r2SCAN+rVV10 predicts that the band of the Si-O stretch of OH bonded to Hf and Si (one mode per cell) at the reacting site before the step O-HfBr3* + NH3 → O-HfBr2(NH2)* + HBr (earlier: HfBr4 binds at O-H and loses Br as HBr) on low-cristobalite SiO2(101) (single-silanol coverage: 4.9 nm⁻²) (supercell cross-section 1.6 nm²) (remark: such values missed their lab check in r2SCAN+rVV10; less sure, as it couples to atoms that were held) has a harmonic frequency ω of 826 1/cm and a harmonic wavenumber after deuteration (H → D) of 808 1/cm.